{"compound": "hexagonal iron gallium carbide Fe2GaC", "space_group": "P-6m2", "method": "r2SCAN", "formation enthalpy [eV/atom]": 0.1}
{"compound": "triclinic Rb2Sb2TeSe3", "space_group": "P1", "method": "HSE06", "formation enthalpy [eV/atom]": -0.7}